formula  system  functional  remark  result
amorphous InGaZnO4  O atom (bonded to 2 Ga and 2 Zn; to 1 Ga and 2 Zn without the defect; 2.93 Å from the defect) at an O vacancy (charge +2; the missing O was bonded to 2 Ga and 1 Zn; nearest metals Zn at 1.8 Å, Ga at 2.2 Å, Ga at 2.3 Å, Zn at 2.9 Å and Zn at 3.4 Å)  LAK on r²SCAN geometries  such values missed their lab check; a learned potential made the glass  ¹⁷O QCC (C_Q) -2.59 MHz
amorphous In-Ga-Zn-O (In:Ga:Zn = 1:3:2)  O atom (bonded to 1 In and 2 Ga; 2.68 Å from the defect) at an O vacancy holding two H (charge +2; as one H on metal and a hydroxyl; the missing O was bonded to 2 In and 1 Ga; nearest metals Ga at 1.9 Å, In at 2.1 Å, In at 2.2 Å, Ga at 3.2 Å and Ga at 3.2 Å)  HSE06 on r²SCAN geometries  such values missed their lab check; a learned potential made the glass  ¹⁷O QCC (C_Q) 5.59 MHz
amorphous In-Ga-Zn-O (In:Ga:Zn = 4:2:3)  O atom (bonded to 2 In and 2 Zn; 3.97 Å from the defect) at interstitial H (charge -1; as H on metal; nearest metals Zn at 1.7 Å, In at 2.0 Å, Ga at 2.5 Å, Zn at 3.0 Å and In at 3.1 Å)  r2SCAN  such values missed their lab check; a learned potential made the glass; usually not the lowest form at this charge; includes a lasting rearrangement of the glass  ¹⁷O QCC (C_Q) 2.38 MHz; η (EFG) 0.67
amorphous In-Zn-O with In:Zn = 1:3  O atom (bonded to 1 In and 3 Zn; 2.84 Å from the defect) at an O vacancy holding two H (charge 0; as two H on metals; the missing O was bonded to 1 In and 3 Zn; nearest metals Zn at 1.9 Å, Zn at 2.1 Å, Zn at 2.2 Å, In at 2.3 Å and Zn at 3.0 Å)  r2SCAN  such values missed their lab check; a learned potential made the glass  ¹⁷O QCC (C_Q) -2.34 MHz; η (EFG) 0.33
amorphous In-Ga oxide (In:Ga = 1:1)  O atom (bonded to 2 In and 2 Ga; 3.09 Å from the defect) at interstitial H (charge -1; as H on metal; nearest metals In at 1.8 Å, Ga at 2.1 Å, In at 2.3 Å, Ga at 3.3 Å and In at 3.4 Å)  LAK on r²SCAN geometries  such values missed their lab check; a learned potential made the glass; usually not the lowest form at this charge  ¹⁷O QCC (C_Q) -1.51 MHz
amorphous Ga-Zn-O with Ga:Zn = 2:1  O atom (bonded to 3 Ga; 2.38 Å from the defect) at an O vacancy (charge +2; the missing O was bonded to 3 Ga; nearest metals Ga at 2.2 Å, Ga at 2.2 Å, Ga at 2.8 Å, Ga at 3.3 Å and Zn at 3.4 Å)  r2SCAN  such values missed their lab check; a learned potential made the glass; includes a lasting rearrangement of the glass  ¹⁷O QCC (C_Q) 5.56 MHz; η (EFG) 0.26
amorphous In-Ga-Zn oxide (In:Ga:Zn = 3:1:1)  O atom (bonded to 3 In and 1 Zn; 3.02 Å from the defect) at an O vacancy (charge 0; the missing O was bonded to 2 In and 1 Ga; nearest metals Ga at 1.6 Å, In at 1.9 Å, In at 2.6 Å, In at 3.5 Å and In at 3.7 Å)  LAK on r²SCAN geometries  such values missed their lab check; a learned potential made the glass; it may ionize in a larger cell  ¹⁷O QCC (C_Q) 2.27 MHz
amorphous In-Ga-Zn oxide (In:Ga:Zn = 2:1:1)  O atom (bonded to 3 In and 1 Ga; 3.65 Å from the defect) at an O vacancy holding two H (charge +2; as one H on metal and a hydroxyl; the missing O was bonded to 3 In and 1 Zn; nearest metals Zn at 1.8 Å, In at 2.1 Å, In at 2.4 Å, In at 2.4 Å and Ga at 3.8 Å)  LAK on r²SCAN geometries  such values missed their lab check; a learned potential made the glass  ¹⁷O QCC (C_Q) -1.49 MHz
amorphous In-Ga-Zn-O (In:Ga:Zn = 3:1:2)  O atom (bonded to 1 In and 3 Zn; 2.71 Å from the defect) at an O vacancy (charge +2; the missing O was bonded to 1 In and 2 Zn; nearest metals Zn at 2.2 Å, In at 2.6 Å, Zn at 2.9 Å, Zn at 3.2 Å and In at 3.2 Å)  r2SCAN  such values missed their lab check; a learned potential made the glass  ¹⁷O QCC (C_Q) -2.21 MHz; η (EFG) 0.05
amorphous In-Ga-Zn-O (In:Ga:Zn = 2:1:2)  O atom (bonded to 1 In and 3 Zn at 1.95 to 2.40 Å), sample 2, generated by quenching, no defect introduced  r2SCAN  such values missed their lab check; a learned potential made the glass  ¹⁷O QCC (C_Q) 2.59 MHz; η (EFG) 0.69
amorphous In2O3  O atom (neighbours In at 2.16 Å (which has 5 O), In at 2.19 Å (5 O), In at 2.24 Å (5 O); 2.52 Å from the defect) at an O vacancy holding one H (charge -1; as H on metal; the missing O was bonded to 3 In; nearest metals In at 1.4 Å, In at 1.9 Å, In at 2.3 Å, In at 3.1 Å and In at 3.8 Å)  HSE06 on r²SCAN geometries  such values missed their lab check; a learned potential made the glass; metals trap two of the electrons, and in HSE06 such forms are almost never as stable as charge +1  ¹⁷O QCC (C_Q) 4.60 MHz; η (EFG) 0.62
amorphous In-Ga-Zn-O (In:Ga:Zn = 1:3:6)  O atom (bonded to 1 Ga and 3 Zn; 3.52 Å from the defect) at an O vacancy holding one H (charge -1; as H on metal; the missing O was bonded to 1 In, 1 Ga and 2 Zn; nearest metals Ga at 1.9 Å, Zn at 2.0 Å, Zn at 2.3 Å, In at 2.9 Å and Zn at 3.5 Å)  HSE06 on r²SCAN geometries  such values missed their lab check; a learned potential made the glass; it may ionize in a larger cell; metals trap two of the electrons, and in HSE06 such forms are almost never as stable as charge +1  ¹⁷O QCC (C_Q) 3.36 MHz